Calculated properties

| Crystal | Symmetry | System | Functional | net magnetization [Bohr magnetons per atom] |
|---|---|---|---|---|
| magnesium vanadium oxide (MgVO3) | Cmcm, orthorhombic | biaxial ε∥ = +2.4%, (100) plane | TASK | 0.20 |
| ordered VPtSe3.5Te0.5 | P3m1, trigonal | magnetic moments reversed on every other (10-10) plane | vdW-DF2 | 0.00 |